First-principles data

Crystal & Symmetry & Theory & Reflectance at 589 nm [%] & Refractive index at 589 nm & Extinction coefficient at 589 nm & Refractive index at 193 nm & Extinction coefficient at 193 nm \\
\hline
Ti$_3$C & #63 & r²SCAN & 49.91 & 3.485 & 2.778 & 1.405 & 2.165 \\
ordered In$_{0.25}$Ga$_{0.75}$As$_{0.25}$Sb$_{0.75}$ & #156 & GGA-PBEsol & 45.86 & 4.859 & 1.254 & 0.761 & 2.257 \\